First-principles data

According to rev-vdW-DF2, the reaction MoOCl4* → MoCl4* + O* on Mo(110) precovered with 5.3 CO per nm² (1.12 nm² cell) (remark: this method missed its lab check on clean surfaces' barriers; the saddle has no imaginary mode on a rigid slab; the layer rearranges into a higher form than its reference, and a lower one may exist; any barrier to entering the layer is left out; further bonds break past the saddle) has an energy of the transition state relative to the gas-phase reactant of -5.10 eV.
According to optB88-vdW//rev-vdW-DF2, the loss of one H atom from adsorbed (CH3)2NNH2 to the Ru(0001) surface, leaving CH3N(CH2)NH2* and H*, at a CH2CHCH2 precoverage of 2.9 per nm² (supercell area of 1.02 nm²) (remark: the same calculation in rev-vdW-DF2 missed its lab check on clean surfaces' barriers; any barrier to entering the layer is left out) has an energy of the transition state relative to the gas-phase reactant of -0.32 eV.
According to optB88-vdW//rev-vdW-DF2, the reaction chd* → cyclo[CH2CHCHCHCHCH]* + H* on Rh(111) precovered with 3.0 CH2CHCH2 per nm² (1.01 nm² cell, chd: 1,3-cyclohexadiene) (remark: the same calculation in rev-vdW-DF2 missed its lab check on clean surfaces' barriers; the barrier may be too high, as the path starts above the reactants' lowest state; the layer rearranges into a higher form than its reference, and a lower one may exist; any barrier to entering the layer is left out) has an energy of the transition state relative to the gas-phase reactant of -0.69 eV.
According to r²SCAN+rVV10//rev-vdW-DF2, the reaction Ir(EtCp)(cod)* → Ir(EtCp)* + cod* on Ir(211) precovered with 1.1 (EtCp) per nm² (1.82 nm² cell, cod: 1,5-cyclooctadiene) (remark: the same calculation in rev-vdW-DF2 missed its lab check on clean surfaces' barriers; the layer rearranges into a higher form than its reference, and a lower one may exist; close to its periodic image, so may depend on the cell's size; the search may have missed a lower arrangement of the layer; only an estimate, as no saddle converged) has an energy of the transition state relative to the gas-phase reactant of -3.37 eV.